DFT results

## ZrCuGa [Pnma, No. 62]
GGA-PBEsol results
mean atomic volume: 16.0 Å3/atom

## SrMgTiPt2 [I-4m2, No. 119]
r²SCAN results
mean atomic volume: 21.1 Å3/atom